Calculated properties

compound; symmetry; system; theory; remark; result
gas-phase dissociation GaH2(OtBu)⁻ → GaH2⁻ + OtBu; -; -; ωB97M-V//ωB97X-D3(BJ); not checked against measurements; ΔE of dissociation at 0 K 3.08 eV
C; Fd-3m; Te on C's site, charge +2, no free-carrier scattering, 1e20 defects/cm³; PBEsol (partly with r2SCAN force constants) + T-matrix and Boltzmann transport; "the same calculation in r2SCAN missed its lab check on dopants that give free carriers; from a small supercell, whose images affect the defect strongly"; "mean phonon-defect scattering rate τ⁻¹ at 4 THz from the mass perturbation VM alone 8.4 ns⁻¹; mean phonon-defect scattering rate τ⁻¹ at 6 THz from the mass perturbation VM alone 210 ns⁻¹; mean phonon-defect scattering rate τ⁻¹ at 8 THz from the mass perturbation VM alone 690 ns⁻¹; mean phonon-defect scattering rate τ⁻¹ at 12 THz from the mass perturbation VM alone 92 ns⁻¹; mean phonon-defect scattering rate τ⁻¹ at 16 THz from the mass perturbation VM alone 58 ns⁻¹; mean phonon-defect scattering rate τ⁻¹ at 24 THz from the mass perturbation VM alone 80 ns⁻¹"
a-In–Ga–Zn–O with cation ratio In:Ga:Zn = 2:2:1; -; In atom (bonded to 6 O at 2.12 to 2.34 Å) (the lower in coupling of 2 such), undefected host, quenched structure no. 7; LAK on r2SCAN geometries; "such values missed their lab check, which had only other elements; a learned potential made the glass"; ¹¹⁵In C_Q 122 MHz
dicobalt hexacarbonyl tert-butylacetylene adsorbed on α-cristobalite SiO2(101) with 4.9 Si-CH3 per nm²; -; 0.61 intact molecules per nm²; r2SCAN+rVV10; -; nearest nonbonded approach of adsorbate O to surface H 2.58 angstrom
orthorhombic ZrAl; Cmcm; off-stoichiometric, +0.2 at.% Zr; PBEsol + transition-state theory with r2SCAN vibrations; "the same calculation in r2SCAN missed its lab check on diffusion in compounds; a lower path may exist"; "local Arrhenius slope at 300 °C, as an activation energy, of the net-transport (not tracer) diffusivity of Zr in the b direction 3.27 eV; log₁₀ of the b-axis Zr diffusivity for net mass transport (not the tracer diffusivity) in cm²/s at 100 °C -48.3; log₁₀ of the b-axis Zr diffusivity for net mass transport (not the tracer diffusivity) in cm²/s at 300 °C -32.9; log₁₀ of the b-axis Zr diffusivity for net mass transport (not the tracer diffusivity) in cm²/s at 400 °C -28.6"
Si; Fd-3m; cleavage through a sheet of Bi on Si sites in the (100) plane, 1.69 Bi per nm² or 1 per 4 primitive cells of the plane, neutral cell, cut between atomic planes 1.36 Å apart; DFT-r2SCAN; -; "largest local moment μ_max for a cleavage gap opened by 1.4 Å without relaxation 0.06 μB; largest local moment μ_max for a cleavage gap opened by 2.2 Å without relaxation 0.17 μB; largest local moment μ_max in the unrelaxed, widely separated halves 0.20 μB"
a-In–Ga–Zn–O with cation ratio In:Ga:Zn = 5:1:3; -; "O atom (bonded to 1 In, 1 Ga and 2 Zn; 3.24 Å from the defect) at interstitial H (charge -1; as H on metal; nearest metals Zn at 1.7 Å, Zn at 1.8 Å, Zn at 1.9 Å, In at 3.3 Å and In at 3.3 Å)"; DFT-r2SCAN; "such values missed their lab check; a learned potential made the glass; usually not the lowest form at this charge"; "C_Q (e²qQ/h) of ¹⁷O -4.34 MHz; electric field gradient asymmetry parameter 0.43"
dissociation of SiCl₃OCH(CH₂N(CH₃)₂)(CH₃)* into dmap* and SiCl₃* on Ni/Si-terminated NiSi(111); -; dmap: 1-dimethylamino-2-propoxide; harmonic transition-state theory on rev-vdW-DF2; "this method missed its lab check on barriers; it probably has a faster way to split; only an estimate, as no saddle converged"; "log10 of the forward rate constant in s⁻¹ at 200 °C 0.4; log10 of the forward rate constant in s⁻¹ at 300 °C 2.4; log10 of the forward rate constant in s⁻¹ at 400 °C 3.8; log₁₀(k_−1/s⁻¹), reverse step, per site with θ = 1 for each reacting adsorbate, T = 300 °C -5.3; base-10 logarithm of the reactive sticking coefficient at 300 °C -4.4"
monoclinic (P21/c) HfO2 with Zr on 25% of the cation sites, with the dopants filling adjacent cation planes in turn, normal to the polar phase's c axis; -; stress-free, Hf24Zr8O64 cell; DFT (LDA); not checked against measurements; mean optical dielectric constant 5.06
SrTiO₃–CaTiO₃ perovskite superlattice with (111) orientation; -; 1 and 1 cation planes in turn, stress-free, space group Pmn21, pseudocubic axes a ≤ b ≤ c, single domain at 0 K and fixed strain; r2SCAN+rVV10 with PBEsol's Born charges and ε∞; "this method missed its lab check; functionals disagree over twofold along one direction; the cell is polar, so this may be a frozen ferroelectric's response; omits the quantum motion that keeps real SrTiO3 non-polar"; "lowest principal value of the static dielectric constant κ 132; middle eigenvalue of ε_static 327; maximum principal static relative permittivity 670"
Cl dopant at the O site of amorphous In-Zn-O with cation ratio In:Zn = 2:1; -; O site originally coordinated by two Zn at 2.07 and 2.10 Å and two In at 2.17 and 2.32 Å; HISS; "a learned potential made the glass; not checked against measurements; one site in one model; includes a lasting rearrangement of the glass"; (+/-) transition level below the conduction band -1.32 eV
gas-phase reaction e + CFCl₂ → CCl₂ + F⁺ + 2e; -; -; PBE0-D3(BJ)//ωB97X-D3(BJ); not checked against measurements; minimum energy thermochemically required for the reaction at 0 K 21.77 eV
amorphous InGaZnO4 of low density (5.53 g/cm³); -; "Zn atom (bonded to 4 O; 3.35 Å from the defect) at an O vacancy holding two H (charge +2; as one H on metal and a hydroxyl; the missing O was bonded to 4 In; nearest metals In at 2.3 Å, In at 2.3 Å, In at 2.3 Å, In at 2.6 Å and Ga at 3.6 Å)"; HSE06 on r2SCAN geometries; "such values missed their lab check; a learned potential made the glass"; ⁶⁷Zn NMR quadrupolar coupling parameter C_Q 24.5 MHz
monoclinic hafnium oxide; P2₁/c; interstitial Ni atom, charge +3, spin 1/2, about C1 symmetry, nucleus: Hf with 7 O at 2.02 to 2.23 Å and 1 Ni at 2.56 Å, 2.56 Å from the atom with the most spin; DFT-HSE06; "hardly checked against measurements for such a metal; the isotropic part lacks core polarization"; "isotropic hyperfine coupling constant of ¹⁷⁷Hf -2.88 MHz; axial hyperfine constant b of hafnium-177 with A∥ = a + 2b -0.38 MHz"
O impurity at the fcc Cu Σ9 (114)[11̄0] symmetric tilt GB; -; interstitial solute, areal density 0.92 nm⁻²; r2SCAN + Landauer transport; "this method missed its lab check on pure metals' clean boundaries; a lower structure may exist; may not be converged"; "change in specific resistance relative to the clean grain boundary 0.102 fΩ m²; resistance-area product 0.220 fΩ m²; mean reflection coefficient for electrons 20.0 %; areal Landauer conductance 0.9065 ×10¹⁵ S/m²"
the reaction HCOOH* → HCOO* + H* on Ru(0001) precovered with 1.3 (EtCp) per nm²; -; 1.59 nm² cell; RPBE//rev-vdW-DF2; not checked against measurements; energy change of the surface reaction, each species adsorbed on its own -0.72 eV